clean Ru(0001) surface, reaction SiH(NMe2)3 → Si(NMe2)3* + H* (SiH(NMe2)3 = tris(dimethylamino)silane) at a full inhibitor layer of aniline (bound by aniline → C6H6N* + ½ H2; 1.9 per nm²), less one molecule per cell,, 1.57 nm² surface unit cell / optB88-vdW//r²SCAN+rVV10 (remark: not checked against measurements) / energy change of reaction from isolated reactants to adsorbed products -2.56 eV
Mo(110), with half a layer of O in threefold hollows (2×1), reaction SiMe3(NMe2) → C5H14NSi* + H* (by C-H scission, on the surface's metal atoms; SiMe3(NMe2) = (dimethylamino)trimethylsilane), 1.12 nm² cell / RPBE//r²SCAN+rVV10 (remark: not checked against measurements) / reaction energy with the products still adsorbed and the surface annealed, referenced to the separated reactants 0.82 eV